[r2SCAN] RhSi (Pnma), Ar trapped at a vacancy of Si, Ar next to 6 Rh and 4 Si (remark: not checked against measurements; the small cell strains the interstitial, raising its energy): binding energy Eb between the vacancy and the Ar interstitial (zero-point vibrations omitted, positive if binding is favourable) = 4.76 eV, interstitial Ar–vacancy binding energy including zero-point energy (positive = attractive) = 4.77 eV
[r²SCAN+rVV10 on rescaled r²SCAN geometries] TiC (Fm-3m), Ar trapped at a vacancy of Ti, Ar next to 5 Ti and 9 C, host C displaced off the lattice sites (remark: not checked against measurements; the lowest interstitial has a host atom off its site, which may take a high barrier to reach; the lone vacancy reconstructs, with host C displaced off the lattice sites): binding energy Eb between the vacancy and the Ar interstitial (zero-point vibrations omitted, positive if binding is favourable) = 4.83 eV, Eb(Ar–vacancy) for interstitial Ar (positive = bound, incl. r²SCAN ZPE) = 4.84 eV